With r²SCAN with HSE06's shift, we obtain for Al0.91Mg0.09O1.45 glass (remark: a learned potential made the glass) a calculated Tauc gap of 5.31 eV and a n (λ = 633 nm) of 1.675.

Calculations on S0.39Sb0.37Ge0.24 glass with r²SCAN with HSE06's shift (remark: a learned potential made the glass; this method failed a lab check: Tauc gap, between like materials) yield a calculated Tauc gap of 0.446 eV.

Calculations on hafnium aluminum oxynitride glass (Hf0.9Al0.1O0.876N0.716) with r²SCAN with HSE06's shift (remark: a learned potential made the glass) yield a calculated Tauc gap of 3.40 eV and a n (λ = 633 nm) of 2.393.

Calculations on amorphous B53Ca31Si16 oxide with r²SCAN (remark: a learned potential made the glass) yield an ε(0) of 6.76.

With r²SCAN with HSE06's shift, we obtain for Al0.6Sr0.21Hf0.19O1.49 glass (remark: a learned potential made the glass) a calculated Tauc gap of 5.83 eV and a n (λ = 633 nm) of 1.749.

Calculations on As0.41Te0.344Ge0.18S0.066 glass with r²SCAN+D3 (remark: a learned potential made the glass) yield a calculated bandgap energy with band tails omitted of 1.13 eV.

Calculations on amorphous Ge33Se51Te16 with r²SCAN with HSE06's shift (remark: a learned potential made the glass) yield a n (λ = 1550 nm) of 2.883.

With r²SCAN with HSE06's shift, we obtain for SnInOx glass (Sn:In = 62:38) (remark: a learned potential made the glass) a calculated Tauc gap of 2.10 eV and a n (λ = 633 nm) of 2.112.